Crystal; Space group; System; Method; Substitutional energy [eV]
Zr8C3N4O; #166; substitutional silicon on the carbon site (Si(C)), substitution level 1/6; PET-OMat-S (machine-learned potential); 3.24